Compound, Space group, System, Theory, Remark, Result
molybdenum monophosphide (MoP), P-6m2, "unsupported 3.02-nm-thick nanosheet with (0001) faces, made, 19 atomic layers, Mo-terminated on both sides, T = 300 K, transport along [1-100]", RPBE on rescaled r2SCAN geometries, not checked against measurements, ballistic Landauer conductance per width 23.6 G₀/nm; area-normalized ballistic conductance 0.602 ×10¹⁵ S/m²; ratio of ballistic conductance per cross-sectional area to that of the bulk 1.01; electrical conductivity normalized to the bulk value for the same constant relaxation time 0.701
elemental rhodium (Rh), Fm-3m, "unsupported 0.67-nm-thick nanosheet with (110) faces, made, 5 layers of atoms, upper face decorated with ordered hydrogen adatoms (9.8 nm⁻²), J ∥ [1-10], T = 300 K", r2SCAN, "not checked against measurements; magnetic here, unlike the bulk, perhaps spuriously; functionals differ widely on its moments", ballistic Landauer conductance per width 12.8 G₀/nm; area-normalized ballistic conductance 1.48 ×10¹⁵ S/m²; ratio of ballistic conductance per cross-sectional area to that of the bulk 0.638; electrical conductivity normalized to the bulk value for the same constant relaxation time 0.477; G↑/(G↑ + G↓) in the ballistic limit (↑ = majority spin) 55 %; ballistic conductance normalized to the clean-film value in the same crystallographic direction 0.955
iridium (Ir), Fm-3m, "unsupported 1.11-nm-thick nanosheet with (111) faces, made, 5 layers of atoms, upper face decorated with ordered nitrogen adatoms (7.8 nm⁻²), J ∥ [1-21], T = 300 K", r2SCAN, not checked against measurements; the adsorbed layer is unstable against desorbing as molecules, ballistic electrical conductance per unit width with a rigid -0.2 eV shift of the Fermi level 20.2 G₀/nm; ballistic electrical conductance per unit width with a rigid -0.1 eV shift of the Fermi level 21.0 G₀/nm; ballistic electrical conductance per unit width with a rigid +0.1 eV shift of the Fermi level 20.0 G₀/nm; ballistic electrical conductance per unit width with a rigid +0.2 eV shift of the Fermi level 20.4 G₀/nm
nickel monoaluminide (NiAl), Pm-3m, "unsupported 0.2-nm-thick nanosheet with (110) faces, made, 1-atomic-layer slab, [001] transport direction, 300 K", PBEsol on rescaled r2SCAN geometries, not checked against measurements, ballistic electrical conductance per unit width with a rigid -0.2 eV shift of the Fermi level 2.69 G₀/nm; ballistic electrical conductance per unit width with a rigid -0.1 eV shift of the Fermi level 2.48 G₀/nm; ballistic electrical conductance per unit width with a rigid +0.1 eV shift of the Fermi level 2.33 G₀/nm; ballistic electrical conductance per unit width with a rigid +0.2 eV shift of the Fermi level 2.38 G₀/nm
elemental ruthenium (Ru), P6₃/mmc, "unsupported 1.22-nm-thick nanosheet with (11-20) faces, made, 9-monolayer film, J ∥ [1-100], 300 K", PBEsol + non-self-consistent spin-orbit coupling on rescaled r2SCAN geometries, not checked against measurements; functionals differ widely on its moments, ballistic Landauer conductance per width 11.0 G₀/nm; area-normalized ballistic conductance 0.703 ×10¹⁵ S/m²; ratio of ballistic conductance per cross-sectional area to that of the bulk 0.499; electrical conductivity normalized to the bulk value for the same constant relaxation time 0.184
cobalt disilicide (CoSi₂), Fm-3m, "unsupported 0.71-nm-thick nanosheet with (100) faces, made, 5 atomic planes, Si termination on each side, ordered N adsorption on the top surface at 7.1 atoms nm⁻², [001] transport at 300 K", RPBE on rescaled r2SCAN geometries, not checked against measurements, ballistic electrical conductance per unit width with a rigid -0.2 eV shift of the Fermi level 5.40 G₀/nm; ballistic electrical conductance per unit width with a rigid -0.1 eV shift of the Fermi level 5.30 G₀/nm; ballistic electrical conductance per unit width with a rigid +0.1 eV shift of the Fermi level 4.81 G₀/nm; ballistic electrical conductance per unit width with a rigid +0.2 eV shift of the Fermi level 4.90 G₀/nm
scandium trialuminide (Al₃Sc), Pm-3m, "unsupported 0.72-nm-thick nanosheet with (110) faces, made, 5 atomic planes, Al termination on each side, ordered O adsorption on the top surface at 4.2 atoms nm⁻², [001] transport at 300 K", RPBE on rescaled r2SCAN geometries, not checked against measurements, ballistic Landauer conductance per width 3.25 G₀/nm; area-normalized ballistic conductance 0.344 ×10¹⁵ S/m²; ratio of ballistic conductance per cross-sectional area to that of the bulk 0.600; electrical conductivity normalized to the bulk value for the same constant relaxation time 0.367; ballistic conductance normalized to the clean-film value in the same crystallographic direction 0.444
copper (Cu), Fm-3m, "unsupported 1.07-nm-thick nanosheet with (100) faces, made, 6 layers of atoms, upper face decorated with ordered fluorine adatoms (7.8 nm⁻²), J ∥ [001], T = 300 K", PBEsol on rescaled r2SCAN geometries, not checked against measurements, ballistic electrical conductance per unit width with a rigid -0.2 eV shift of the Fermi level 9.87 G₀/nm; ballistic electrical conductance per unit width with a rigid -0.1 eV shift of the Fermi level 8.36 G₀/nm; ballistic electrical conductance per unit width with a rigid +0.1 eV shift of the Fermi level 9.11 G₀/nm; ballistic electrical conductance per unit width with a rigid +0.2 eV shift of the Fermi level 11.4 G₀/nm